When the gas-phase dissociative ionization e⁻ + GeH2Me → GeHMe⁺ + H + 2 e⁻ is calculated with B2GP-PLYP-D3(BJ)//ωB97X-D3(BJ) (remark: not checked against measurements), the 0 K thermochemical threshold energy is 10.65 eV.

When the gas-phase DEA pathway of Ta(GeH₃)Cl₄ with TaCl₄⁻ as the ionic fragment and GeH₃ as the neutral fragment is calculated with PBE0-D3(BJ)//ωB97X-D3(BJ) (remark: not checked against measurements; a ground state's spin is unsure), the 0 K thermochemical threshold energy is 0.02 eV.

When the gas-phase ion-pair formation e⁻ + Co(SiCl3) → Co⁺ + SiCl3⁻ + e⁻ is calculated with CCSD(T)//ωB97X-D3(BJ) (remark: not checked against measurements), the 0 K thermochemical threshold energy is 7.29 eV.

When the gas-phase dissociative electron attachment e⁻ + MoMeCl → MoCl⁻ + CH3 is calculated with PBE0-D3(BJ)//ωB97X-D3(BJ) (remark: not checked against measurements; a ground state's spin is unsure), the 0 K thermochemical threshold energy is 1.16 eV.

We ran ωB97M-V//ωB97X-D3(BJ) on the gas-phase dissociative electron attachment e⁻ + BMe2(NHtBu) → BMe(NHtBu)⁻ + CH3 (remark: not checked against measurements) and found that its 0 K thermochemical threshold energy is 4.30 eV.

When the gas-phase dissociative ionization e⁻ + ZrF(NMe2) → ZrF + NMe2⁺ + 2 e⁻ is calculated with r²SCAN-D4//ωB97X-D3(BJ) (remark: not checked against measurements; a ground state's spin is unsure; the ion is taken intact, though it has a lower isomer), the 0 K thermochemical threshold energy is 12.46 eV.

We ran B2GP-PLYP-D3(BJ)//ωB97X-D3(BJ) on the gas-phase ion-pair formation e⁻ + InMe(OEt) → InMe⁺ + OEt⁻ + e⁻ (remark: not checked against measurements) and found that its 0 K thermochemical threshold energy is 7.56 eV.

When the gas-phase dissociative electron attachment e⁻ + SiMe3(SH) → SiMe2(SH)⁻ + CH3 is calculated with PBE0-D3(BJ)//ωB97X-D3(BJ) (remark: not checked against measurements), the 0 K thermochemical threshold energy is 2.46 eV.

We ran CCSD(T)//ωB97X-D3(BJ) on the gas-phase dissociative ionization e⁻ + Mo(CO)2(NO) → Mo(CO)(NO)⁺ + CO + 2 e⁻ (remark: not checked against measurements; some of this molecule's thresholds have a large triples correction; spin-contaminated) and found that its 0 K thermochemical threshold energy is 8.76 eV.

When the gas-phase ion-pair formation e⁻ + IrCp(C2Me2) → Ir(C2Me2)⁺ + Cp⁻ + e⁻ (C2Me2: 2-butyne) is calculated with PBE0-D3(BJ)//ωB97X-D3(BJ) (remark: not checked against measurements; a ground state's spin is unsure), the 0 K thermochemical threshold energy is 10.01 eV.

We ran r²SCAN-D4//ωB97X-D3(BJ) on electron-impact ion-pair formation from gas-phase BBr₃ giving BBr₂⁺ and Br⁻ (remark: not checked against measurements) and found that its 0 K thermochemical threshold energy is 8.04 eV.

We ran PBE0-D3(BJ)//ωB97X-D3(BJ) on the gas-phase dissociative ionization e⁻ + CuH(vtms) → CuH⁺ + SiMe3(vinyl) + 2 e⁻ (vtms: vinyltrimethylsilane) (remark: not checked against measurements) and found that its 0 K thermochemical threshold energy is 10.63 eV.

When the process RuH₃(g) + e⁻ → RuH₂⁺(g, rearranged) + H(g) + 2e⁻ is calculated with CCSD(T)//ωB97X-D3(BJ) (remark: not checked against measurements), the 0 K thermochemical threshold energy is 9.99 eV.

We ran PBE0-D3(BJ)//ωB97X-D3(BJ) on electron-impact ion-pair formation from gas-phase RuCl₂(CO)₄ giving RuCl(CO)₄⁺ and Cl⁻ (remark: not checked against measurements) and found that its 0 K thermochemical threshold energy is 7.17 eV.

We ran r²SCAN-D4//ωB97X-D3(BJ) on the gas-phase dissociative electron attachment e⁻ + Mo(NtBu)F2 → MoF2⁻ + NtBu (remark: not checked against measurements; a ground state's spin is unsure) and found that its 0 K thermochemical threshold energy is 3.51 eV.

We ran PBE0-D3(BJ)//ωB97X-D3(BJ) on the gas-phase ion-pair formation e⁻ + CoHCl2 → CoCl2⁺ + H⁻ + e⁻ (remark: not checked against measurements) and found that its 0 K thermochemical threshold energy is 10.95 eV.

When the gas-phase dissociative ionization e⁻ + Mo(iPrCp)2 → Mo(iPrCp) + iPrCp⁺ (rearranged) + 2 e⁻ is calculated with B2GP-PLYP-D3(BJ)//ωB97X-D3(BJ) (remark: not checked against measurements), the 0 K thermochemical threshold energy is 12.85 eV.

When the gas-phase dissociative ionization e⁻ + HfCl4(thf) → HfCl3(thf) + Cl⁺ + 2 e⁻ (thf: tetrahydrofuran) is calculated with B2GP-PLYP-D3(BJ)//ωB97X-D3(BJ) (remark: not checked against measurements), the 0 K thermochemical threshold energy is 18.12 eV.

We ran B2GP-PLYP-D3(BJ)//ωB97X-D3(BJ) on the gas-phase dissociative ionization e⁻ + In(acac) → In⁺ + acac + 2 e⁻ (acac: acetylacetonato) (remark: not checked against measurements) and found that its 0 K thermochemical threshold energy is 9.77 eV.

We ran ωB97M-V//ωB97X-D3(BJ) on the gas-phase ion-pair formation e⁻ + InMePh → InPh⁺ + CH3⁻ + e⁻ (remark: not checked against measurements) and found that its 0 K thermochemical threshold energy is 8.39 eV.

When the gas-phase ion-pair formation e⁻ + GaMe2(OSiMe3) → GaMe(OSiMe3)⁺ + CH3⁻ + e⁻ is calculated with ωB97M-V//ωB97X-D3(BJ) (remark: not checked against measurements), the 0 K thermochemical threshold energy is 9.42 eV.

When the gas-phase electron–PdOCl collision process yielding the PdO⁺ fragment ion, a neutral Cl atom and 2 free electrons is calculated with CCSD(T)//ωB97X-D3(BJ) (remark: not checked against measurements), the 0 K thermochemical threshold energy is 11.92 eV.

When the gas-phase dissociative electron attachment e⁻ + EtCOOH → CH3CH2CO + OH⁻ (parent molecule: propionic acid) is calculated with B2GP-PLYP-D3(BJ)//ωB97X-D3(BJ) (remark: not checked against measurements), the 0 K thermochemical threshold energy is 2.83 eV.

When the gas-phase dissociative electron attachment e⁻ + Sb(OEt) → Sb + OEt⁻ is calculated with B2GP-PLYP-D3(BJ)//ωB97X-D3(BJ) (remark: not checked against measurements), the 0 K thermochemical threshold energy is 0.91 eV.